First-principles data

ZrPtIn₅ in P4/mmm, tetragonal was studied in r2SCAN, where its ε2 at 3 eV excluding the intraband (Drude) term equals 18 and its ε2 at 5 eV excluding the intraband (Drude) term equals 6.7.

K₃SeF in Pm3̄m, cubic was studied in r2SCAN, where its r²SCAN energy gap without spin-orbit interaction equals 3.05 eV.